hexagonal Zn (zinc metal) (No. 194), cleavage on the (10-10) plane by DFT (r2SCAN) (remark: this method missed its lab check; may depend on the slab's thickness; leaves out plastic flow and lattice trapping) => Griffith fracture toughness K_Ic (min. over crack front orientations) 0.476 MPa m^0.5, ideally brittle (Griffith) mode I toughness, maximised over crack front orientation 0.585 MPa m^0.5
tetragonal VAl$_3$ (vanadium trialuminide) (No. 139), cleavage on the (001) plane, Strukturbericht D0_22 by DFT (r2SCAN) (remark: this method missed its lab check; r2SCAN probably overstates the clean faces' magnetism; leaves out plastic flow and lattice trapping) => Griffith fracture toughness K_Ic (min. over crack front orientations) 1.09 MPa m^0.5, ideally brittle (Griffith) mode I toughness, maximised over crack front orientation 1.10 MPa m^0.5
cubic RuAl (ruthenium monoaluminide) (No. 221), cleavage on the (110) plane by DFT (r2SCAN) (remark: this method missed its lab check; r2SCAN probably overstates the clean faces' magnetism; leaves out plastic flow and lattice trapping) => Griffith fracture toughness K_Ic (min. over crack front orientations) 1.23 MPa m^0.5, ideally brittle (Griffith) mode I toughness, maximised over crack front orientation 1.27 MPa m^0.5
cubic C (carbon) (No. 227), cleavage on the (110) plane by DFT (r2SCAN) (remark: this method missed its lab check; leaves out plastic flow and lattice trapping) => Griffith fracture toughness K_Ic (min. over crack front orientations) 3.36 MPa m^0.5, ideally brittle (Griffith) mode I toughness, maximised over crack front orientation 3.44 MPa m^0.5
cubic RuSi (ruthenium monosilicide) (No. 221), cleavage on the (111) plane by DFT (r2SCAN) (remark: this method missed its lab check; leaves out plastic flow and lattice trapping) => Griffith fracture toughness K_Ic (min. over crack front orientations) 1.14 MPa m^0.5, ideally brittle (Griffith) mode I toughness, maximised over crack front orientation 1.15 MPa m^0.5
cubic BaF$_2$ (barium difluoride) (No. 225), cleavage on the (110) plane, fluorite structure by DFT (r2SCAN) (remark: this method missed its lab check; leaves out plastic flow and lattice trapping) => Griffith fracture toughness K_Ic (min. over crack front orientations) 0.262 MPa m^0.5, ideally brittle (Griffith) mode I toughness, maximised over crack front orientation 0.263 MPa m^0.5
trigonal Ni$_2$Al$_3$ (No. 164), cleavage on the (0001) plane, D513 structure by DFT (r2SCAN) (remark: this method missed its lab check; leaves out plastic flow and lattice trapping) => mode I Griffith fracture toughness 1.03 MPa m^0.5
ZrC (Fm-3m), cleavage on the (211) plane by DFT (r2SCAN) (remark: this method missed its lab check; may depend on the slab's thickness; a molecule has left the face, so the crystal has begun to decompose; r2SCAN probably overstates the clean faces' magnetism; leaves out plastic flow and lattice trapping) => Griffith fracture toughness K_Ic (min. over crack front orientations) 1.54 MPa m^0.5, ideally brittle (Griffith) mode I toughness, maximised over crack front orientation 1.55 MPa m^0.5
orthorhombic HfSi$_2$ (hafnium disilicide) (No. 63), cleavage on the (010) plane, C49 structure, axes c < a < b by DFT (r2SCAN) (remark: this method missed its lab check; leaves out plastic flow and lattice trapping) => Griffith fracture toughness K_Ic (min. over crack front orientations) 0.84 MPa m^0.5, ideally brittle (Griffith) mode I toughness, maximised over crack front orientation 0.85 MPa m^0.5
Ag (Fm-3m), cleavage on the (100) plane by DFT (r2SCAN) (remark: this method missed its lab check; leaves out plastic flow and lattice trapping) => Griffith fracture toughness K_Ic (min. over crack front orientations) 0.397 MPa m^0.5, ideally brittle (Griffith) mode I toughness, maximised over crack front orientation 0.422 MPa m^0.5
cubic Fe (elemental iron) (No. 229), cleavage on the (110) plane by DFT (PBEsol) (remark: this method missed its lab check; leaves out plastic flow and lattice trapping) => Griffith fracture toughness K_Ic (min. over crack front orientations) 1.30 MPa m^0.5, ideally brittle (Griffith) mode I toughness, maximised over crack front orientation 1.38 MPa m^0.5
In (I4/mmm), cleavage on the (110) plane, body-centred tetragonal structure by DFT (r2SCAN) (remark: this method missed its lab check; in r2SCAN the structure is unstable, or nearly so, even before it's strained; leaves out plastic flow and lattice trapping) => Griffith fracture toughness K_Ic (min. over crack front orientations) 0.116 MPa m^0.5, ideally brittle (Griffith) mode I toughness, maximised over crack front orientation 0.173 MPa m^0.5
cubic NbC (columbium carbide) (No. 225), cleavage on the (110) plane by DFT (r2SCAN) (remark: this method missed its lab check; may depend on the slab's thickness; r2SCAN probably overstates the clean faces' magnetism; leaves out plastic flow and lattice trapping) => Griffith fracture toughness K_Ic (min. over crack front orientations) 1.57 MPa m^0.5, ideally brittle (Griffith) mode I toughness, maximised over crack front orientation 1.64 MPa m^0.5
SiC (F-43m), cleavage on the (110) plane by DFT (r2SCAN) (remark: this method missed its lab check; leaves out plastic flow and lattice trapping) => Griffith fracture toughness K_Ic (min. over crack front orientations) 1.69 MPa m^0.5, ideally brittle (Griffith) mode I toughness, maximised over crack front orientation 1.84 MPa m^0.5
cubic Nb (columbium) (No. 229), cleavage on the (110) plane by DFT (r2SCAN) (remark: this method missed its lab check; leaves out plastic flow and lattice trapping) => Griffith fracture toughness K_Ic (min. over crack front orientations) 0.56 MPa m^0.5, ideally brittle (Griffith) mode I toughness, maximised over crack front orientation 0.62 MPa m^0.5
Rh (Fm-3m), cleavage on the (111) plane by DFT (r2SCAN) (remark: this method missed its lab check; leaves out plastic flow and lattice trapping) => Griffith fracture toughness K_Ic (min. over crack front orientations) 1.43 MPa m^0.5, ideally brittle (Griffith) mode I toughness, maximised over crack front orientation 1.44 MPa m^0.5
cubic MgO (magnesium monoxide) (No. 225), cleavage on the (210) plane by DFT (r2SCAN) (remark: this method missed its lab check; leaves out plastic flow and lattice trapping) => Griffith fracture toughness K_Ic (min. over crack front orientations) 1.03 MPa m^0.5, ideally brittle (Griffith) mode I toughness, maximised over crack front orientation 1.05 MPa m^0.5
rhombohedral LiNbO$_3$ (lithium metaniobate) (No. 161), cleavage on the (01-12) plane, LiNbO$_3$-type by DFT (r2SCAN) (remark: this method missed its lab check; may depend on the slab's thickness; leaves out plastic flow and lattice trapping) => Griffith fracture toughness K_Ic (min. over crack front orientations) 0.56 MPa m^0.5, ideally brittle (Griffith) mode I toughness, maximised over crack front orientation 0.57 MPa m^0.5
cubic MgAl$_2$O$_4$ (magnesium aluminium oxide) (No. 227), cleavage on the (100) plane, spinel structure by DFT (r2SCAN) (remark: this method missed its lab check; the slab may have begun to change phase, so it may depend on the thickness; leaves out plastic flow and lattice trapping) => Griffith fracture toughness K_Ic (min. over crack front orientations) 1.07 MPa m^0.5, ideally brittle (Griffith) mode I toughness, maximised over crack front orientation 1.11 MPa m^0.5
Al (Fm-3m), cleavage on the (211) plane by DFT (r2SCAN) (remark: this method missed its lab check; leaves out plastic flow and lattice trapping) => Griffith fracture toughness K_Ic (min. over crack front orientations) 0.52 MPa m^0.5, ideally brittle (Griffith) mode I toughness, maximised over crack front orientation 0.53 MPa m^0.5
Sb2Te3 (R-3m), cleavage on the (0001) plane, tetradymite structure by r²SCAN+rVV10 (remark: this method missed its lab check; leaves out plastic flow and lattice trapping) => Griffith fracture toughness K_Ic (min. over crack front orientations) 0.107 MPa m^0.5, ideally brittle (Griffith) mode I toughness, maximised over crack front orientation 0.109 MPa m^0.5
cubic Ru (elemental ruthenium) (No. 225), cleavage on the (110) plane by DFT (r2SCAN) (remark: this method missed its lab check; leaves out plastic flow and lattice trapping) => Griffith fracture toughness K_Ic (min. over crack front orientations) 1.70 MPa m^0.5, ideally brittle (Griffith) mode I toughness, maximised over crack front orientation 1.84 MPa m^0.5
cubic Co (cobalt metal) (No. 225), cleavage on the (100) plane by DFT (PBEsol) (remark: this method missed its lab check; leaves out plastic flow and lattice trapping) => Griffith fracture toughness K_Ic (min. over crack front orientations) 1.36 MPa m^0.5, ideally brittle (Griffith) mode I toughness, maximised over crack front orientation 1.40 MPa m^0.5
tetragonal MoSi$_2$ (moly disilicide) (No. 139), cleavage on the (110) plane, C11b type by DFT (r2SCAN) (remark: this method missed its lab check; leaves out plastic flow and lattice trapping) => Griffith fracture toughness K_Ic (min. over crack front orientations) 1.40 MPa m^0.5, ideally brittle (Griffith) mode I toughness, maximised over crack front orientation 1.48 MPa m^0.5
cubic Mo (molybdenum) (No. 229), cleavage on the (110) plane by DFT (r2SCAN) (remark: this method missed its lab check; leaves out plastic flow and lattice trapping) => Griffith fracture toughness K_Ic (min. over crack front orientations) 1.42 MPa m^0.5, ideally brittle (Griffith) mode I toughness, maximised over crack front orientation 1.48 MPa m^0.5
cubic AuAl$_2$ (gold dialuminide) (No. 225), cleavage on the (111) plane, fluorite structure by DFT (r2SCAN) (remark: this method missed its lab check; leaves out plastic flow and lattice trapping) => mode I Griffith fracture toughness 0.57 MPa m^0.5
tetragonal MgF$_2$ (magnesium difluoride) (No. 136), cleavage on the (101) plane, tetragonal rutile crystal structure by DFT (r2SCAN) (remark: this method missed its lab check; leaves out plastic flow and lattice trapping) => Griffith fracture toughness K_Ic (min. over crack front orientations) 0.54 MPa m^0.5, ideally brittle (Griffith) mode I toughness, maximised over crack front orientation 0.55 MPa m^0.5
hexagonal AlN (aluminium nitride) (No. 186), cleavage on the (10-10) plane, wurtzite phase by DFT (r2SCAN) (remark: this method missed its lab check; leaves out plastic flow and lattice trapping) => Griffith fracture toughness K_Ic (min. over crack front orientations) 1.32 MPa m^0.5, ideally brittle (Griffith) mode I toughness, maximised over crack front orientation 1.33 MPa m^0.5
cubic TaC (tantalum(IV) carbide) (No. 225), cleavage on the (110) plane by DFT (r2SCAN) (remark: this method missed its lab check; may depend on the slab's thickness; r2SCAN probably overstates the clean faces' magnetism; leaves out plastic flow and lattice trapping) => Griffith fracture toughness K_Ic (min. over crack front orientations) 1.71 MPa m^0.5, ideally brittle (Griffith) mode I toughness, maximised over crack front orientation 1.81 MPa m^0.5
cubic Ir (iridium) (No. 225), cleavage on the (100) plane by DFT (r2SCAN) (remark: this method missed its lab check; leaves out plastic flow and lattice trapping) => Griffith fracture toughness K_Ic (min. over crack front orientations) 1.96 MPa m^0.5, ideally brittle (Griffith) mode I toughness, maximised over crack front orientation 1.98 MPa m^0.5
hexagonal Be (beryllium) (No. 194), cleavage on the (11-20) plane by DFT (r2SCAN) (remark: this method missed its lab check; leaves out plastic flow and lattice trapping) => Griffith fracture toughness K_Ic (min. over crack front orientations) 1.19 MPa m^0.5, ideally brittle (Griffith) mode I toughness, maximised over crack front orientation 1.22 MPa m^0.5
MoS2 (P63/mmc), cleavage on the (0001) plane, 2H polytype by r²SCAN+rVV10 (remark: this method missed its lab check; leaves out plastic flow and lattice trapping) => mode I Griffith fracture toughness 0.138 MPa m^0.5